- WCo3Al2 (P4/mmm), (101) face, t_film = 5.3 Å: HSE06 theoretical band gap 0.00 eV
- Au2Ag7 (P-31m): HISS theoretical band gap 0.00 eV
- CaAu2Zn5 (Immm): HSE06 theoretical band gap 0.00 eV
- Ga2AlNAs2 (Cm), (010) face, t_film = 7.5 Å: mBEEF theoretical band gap 1.74 eV
- TiNb2Mo4Al (R-3m): GGA-PBEsol theoretical band gap 0.00 eV
- ZrAgZn2 (Fm-3m), (110) face, t_film = 4.5 Å: r²SCAN theoretical band gap 0.00 eV
- Ti2Nb4Mo8AlAg (C2/m): HSE06 theoretical band gap 0.00 eV
- RhCoRu2Ni2 (Cm): HSE06 theoretical band gap 0.00 eV
- AgCu4 (P4/nmm), (001) face, t_film = 17.1 Å: HSE06 theoretical band gap 0.00 eV
- BaSeP2O8 (C2/m): r²SCAN+D3(BJ) theoretical band gap 3.40 eV
- Pb4Si4Ge3C5 (Imm2): HSE06 theoretical band gap 0.00 eV
- Zr2S (P-3m1): N12 theoretical band gap 0.00 eV
- BaPt4Si4, thin film exposing the (100) face, ~13 Å thick, indexed on the ordered crystal's axes, outermost Pt replaced by Cu: HISS+SOC theoretical band gap 0.00 eV
- LiCrGe2O6 (C2/c): HSE12 theoretical band gap 5.42 eV
- Hf2Sn (I4/mcm), (101) face, t_film = 12.9 Å: LDA theoretical band gap 0.00 eV
- Sr2NF (Fd-3m): r²SCAN theoretical band gap 1.75 eV
- Ag2HfCl6 (P-31m), atomically thin sheet, 4-layer slab: HSE06+D3 theoretical band gap 4.06 eV
- ZnHg2S3 (P1): DD-r²SCANH theoretical band gap 1.97 eV
- ZrSb (Cmcm), (010) surface, 5.2 Å film: HSE06 theoretical band gap 0.00 eV
- Sc4Ag2ZnGa (R-3m), (11-20) surface, 9.5 Å film: HISS theoretical band gap 0.00 eV
- ZrGe3, thin film exposing the (001) face, roughly 10 angstroms thick: HISS theoretical band gap 0.00 eV
- AgAuSn (F-43m), (110) face, t_film = 11.3 Å: GGA-PBEsol theoretical band gap 0.00 eV
- YCu4Zn2 (I4/mmm), (101) face, t_film = 11.6 Å: HISS theoretical band gap 0.00 eV
- ScIn2CrO6 (R3): HSE06 theoretical band gap 3.53 eV